Calculated properties

At the optB88-vdW level, ZrPbO2Se (P4/mmm, no. 123) (pressure: 2.5 GPa) shows a CBM effective mass of 0.13 m_e.

According to r²SCAN, HfLaNO2 (Imma, no. 74) (remark: doubtful) has a CBM effective mass of 0.70 m_e.

According to LDA, Sn3GeO8 (Pmmm) (-1.5% biaxial strain in the (001) plane) has a CBM effective mass of 0.18 m_e.

According to r2SCAN+rVV10, Y2Tl2S3O (Pm, no. 6) (+2% (001) biaxial strain, out-of-plane dimension fixed) has a CBM effective mass of 0.66 m_e.